Crystal, Symmetry, Functional, Result, experiment
orthorhombic Ba2SiO4, Pnma, HSE, calculated least direct gap 6.42 eV, -
spinel CdS₄Y₂, No. 227, HSE, calculated least direct gap 2.11 eV; calculated band gap with spin-orbit coupling 2.08 eV; density 3.91 g/cm³; energy above competing phases -1 meV/atom, "density 3.94 g/cm³ (spinel, X-ray density)"
Ge₂InLiO₆ pyroxene, -, HSE, calculated least direct gap 4.56 eV; calculated band gap with spin-orbit coupling 4.56 eV, -
wurtzite-stannite CdCu₂Se₄Si, -, HSE, calculated least direct gap 1.62 eV; calculated band gap with spin-orbit coupling 1.57 eV, -